Computed values

Measurements on MgFe2O4 (spinel, Fd-3m) find an ordered moment of 3.89 μB (for Fe, Fe3+ on tetrahedral A site, 14 mol% Mg on A sites, neutron diffraction). DFT-PBEsol gives MgFe2O4 (#141) (+2.4% biaxial strain in the (100) plane, other dimensions held) a largest spin moment on one atom of 3.760 μB and a mean in-plane stress, positive in tension of 7.999 GPa.
HSEsol gives Lu2MoN2O2 (P-6m2) (at 2.5 GPa) a largest spin moment on one atom of 0.789 μB.